Calculated properties

Task: estimate the DFT-HSE06 result for the (110) surface of Rh5Ni (P4/mmm) (3.8 Å film) (remark: doubtful: it includes the strain energy of another functional's geometry).
Answer: surface energy 2.6 J m-2

Q: What does DFT-PBEsol give for a (110)-oriented surface of Cr3GaC (#63) (10.9 Å thin film)?
A: The surface energy is 2.8 J m-2.

Task: estimate the WC result for the (11-20) surface of V4AuAsN2 (P-6m2) (6.0 Å film) (remark: doubtful: it includes the strain energy of another functional's geometry).
Answer: surface energy 2.2 J m-2

Q: What does BEEF-vdW give for a (110)-oriented surface of RuPt (#129) (3.8 Å thin film) (remark: doubtful: it includes the strain energy of another functional's geometry)?
A: The surface energy is 2.4 J m-2.

Q: What does MACE-MPA-0 (machine-learned potential) give for a (100)-oriented surface of Sr2TaO4 (#139) (4.0 Å thin film)?
A: The surface energy is 0.4 J m-2.

Task: estimate the DFT-r2SCAN result for a (001)-oriented surface of AgAl (#59) (18.9 Å thin film).
Answer: surface energy 1.5 J m-2

Q: What does optB88-vdW give for the (11-20) surface of YAgSe2 (P-3m1) (4.0 Å film) (remark: doubtful: it includes the strain energy of another functional's geometry)?
A: The surface energy is 0.6 J m-2.

Q: What does r²SCAN+SOC give for a (100)-oriented surface of CuInS2 (copper indium sulfide) (#62) (6.4 Å thin film) (remark: doubtful: it includes the strain energy of another functional's geometry)?
A: The surface energy is 0.4 J m-2.